First-principles data

Al3Cu2Hf2IrZr (No. 38) / r2SCAN meta-GGA / K0: 150 GPa
Al10Fe2Tb (No. 63) / r2SCAN meta-GGA / K0: 103 GPa
Au2SbSc (No. 123) / r2SCAN meta-GGA / K0: 104 GPa
MnN2Zr4 (No. 63) / r2SCAN meta-GGA / K0: 148 GPa